{"compound": "HF on clean Ni(111)", "system": "molecular adsorption, coverage 1.20 nm⁻²", "method": "r²SCAN+rVV10", "min. d(F–Ni), adsorbate F to surface Ni [Å]": 2.38, "largest adsorption-induced change in F-H bond length [Å]": 0.017}